Formula & Symmetry & System & Functional & Remark & Result \\
\hline
AuCuSn & I4/mmm & (110) top surface, current along [1-10], single crystal with fully diffuse surfaces & r2SCAN + a Boltzmann size-effect model & not checked against measurements; its bulk resistivity comes from a calculation that missed its lab check & square-wire resistivity at 295 K (5 nm wide) 22.8 μΩ cm; square-wire resistivity at 295 K (10 nm wide) 15.8 μΩ cm; square-wire resistivity at 295 K (20 nm wide) 12.4 μΩ cm \\
ZrN & Fm-3m & Al on Zr's site, rich limits set by the pure elements or spontaneous vacancies, ignoring other compounds & PBEsol on r2SCAN geometries & not checked against measurements & solution energy (Zr-rich, Al from bulk Al) 2.02 eV; solution energy (N-rich, Al from bulk Al) -0.95 eV \\